Calculated properties

4H-silicon carbide in No. 186, pair made of substitutional P on the C site and substitutional Sc on the Si site (P_C–Sc_Si), 4H polytype, charge +1, spin 1/2, on the quasi-cubic site of C and the quasi-cubic site of Si, about Cs symmetry, nucleus: Sc with 4 C at 2.07 to 2.37 Å and 1 P at 2.43 Å, part of the defect, 2.14 Å from the atom with the most spin by DD-PBE0 on HSE06 geometries (remark: not checked against measurements) -> quadrupole coupling eQVzz/h of ⁴⁵Sc 15.3 MHz
m-hafnium oxide, pair made of substitutional F on the O site and substitutional Sc on the Hf site (F_O–Sc_Hf), charge -1, spin 1/2, on the O site with 3 Hf at a mean 2.08 Å, about C1 symmetry, nucleus: Sc with 6 O at 2.05 to 2.31 Å and 1 F at 2.19 Å, part of the defect, 4.21 Å from the atom with the most spin by DD-PBE0 on HSE06 geometries (remark: not checked against measurements) -> quadrupole coupling eQVzz/h of ⁴⁵Sc -19.1 MHz
monoclinic zirconia, pair made of substitutional N on the O site and substitutional Sc on the Zr site (N_O–Sc_Zr), charge -1, spin 1/2, on the O site with 4 Zr at a mean 2.21 Å, about C1 symmetry, nucleus: Sc with 6 O at 2.03 to 2.26 Å and 1 N at 2.56 Å, part of the defect, 2.56 Å from the atom with the most spin by DD-PBE0 on HSE06 geometries (remark: not checked against measurements; this charge is never the stable one) -> quadrupole coupling eQVzz/h of ⁴⁵Sc -13.0 MHz